{"compound": "CuIn3P2S2", "space_group": "#115", "system": "electrons as charge carriers", "method": "HSE06 with spin–orbit coupling", "Seebeck coefficient at 900 K (doping 1e+18 per cm³) [μV/K]": -368, "Seebeck coefficient at 900 K (doping 1e+19 per cm³) [μV/K]": -186, "Seebeck coefficient at 900 K (doping 1e+20 per cm³) [μV/K]": -68}
{"compound": "AlGeP", "space_group": "#156", "system": "electrons as charge carriers", "method": "HSE06 with spin–orbit coupling", "Seebeck coefficient at 900 K (doping 1e+18 per cm³) [μV/K]": -659, "Seebeck coefficient at 900 K (doping 1e+19 per cm³) [μV/K]": -465, "Seebeck coefficient at 900 K (doping 1e+20 per cm³) [μV/K]": -272, "Seebeck coefficient at 900 K (doping 1e+21 per cm³) [μV/K]": -115}
{"compound": "ZnAlON", "space_group": "#26", "system": "hole transport", "method": "r2SCAN with spin–orbit coupling", "Seebeck coefficient at 900 K (doping 1e+18 per cm³) [μV/K]": 761, "Seebeck coefficient at 900 K (doping 1e+19 per cm³) [μV/K]": 562, "Seebeck coefficient at 900 K (doping 1e+20 per cm³) [μV/K]": 366, "Seebeck coefficient at 900 K (doping 1e+21 per cm³) [μV/K]": 182}
{"compound": "scandium fluoride", "space_group": "#191", "system": "hole transport", "method": "r2SCAN with spin–orbit coupling", "Seebeck coefficient at 900 K (doping 1e+18 per cm³) [μV/K]": 870, "Seebeck coefficient at 900 K (doping 1e+19 per cm³) [μV/K]": 672, "Seebeck coefficient at 900 K (doping 1e+20 per cm³) [μV/K]": 474, "Seebeck coefficient at 900 K (doping 1e+21 per cm³) [μV/K]": 276}
{"compound": "cesium hexafluoroantimonate", "space_group": "#148", "system": "hole transport", "method": "r2SCAN with spin–orbit coupling", "remark": "The holes are so heavy that they may hop rather than move in bands, which the calculation assumes", "Seebeck coefficient at 900 K (doping 1e+18 per cm³) [μV/K]": 940, "Seebeck coefficient at 900 K (doping 1e+19 per cm³) [μV/K]": 742, "Seebeck coefficient at 900 K (doping 1e+20 per cm³) [μV/K]": 544, "Seebeck coefficient at 900 K (doping 1e+21 per cm³) [μV/K]": 344}
{"compound": "r-BN", "space_group": "R3m", "system": "holes", "method": "HSE06 with spin–orbit coupling", "Seebeck coefficient at 900 K (doping 1e+18 per cm³) [μV/K]": 792, "Seebeck coefficient at 900 K (doping 1e+19 per cm³) [μV/K]": 594, "Seebeck coefficient at 900 K (doping 1e+20 per cm³) [μV/K]": 396, "Seebeck coefficient at 900 K (doping 1e+21 per cm³) [μV/K]": 199}
{"compound": "Ag3WO3F3", "space_group": "#146", "system": "hole transport", "method": "HSE06 with spin–orbit coupling", "Seebeck coefficient at 900 K (doping 1e+18 per cm³) [μV/K]": 806, "Seebeck coefficient at 900 K (doping 1e+19 per cm³) [μV/K]": 607, "Seebeck coefficient at 900 K (doping 1e+20 per cm³) [μV/K]": 409, "Seebeck coefficient at 900 K (doping 1e+21 per cm³) [μV/K]": 210}
{"compound": "CaLu2O4", "space_group": "#63", "system": "hole transport", "method": "r2SCAN with spin–orbit coupling", "Seebeck coefficient at 900 K (doping 1e+18 per cm³) [μV/K]": 785, "Seebeck coefficient at 900 K (doping 1e+19 per cm³) [μV/K]": 587, "Seebeck coefficient at 900 K (doping 1e+20 per cm³) [μV/K]": 389, "Seebeck coefficient at 900 K (doping 1e+21 per cm³) [μV/K]": 201}